Simulation summary

r2SCAN+D4+SOC gives Cu2GaAlSe4 in I-42m a ΔHf of -0.6 eV/atom.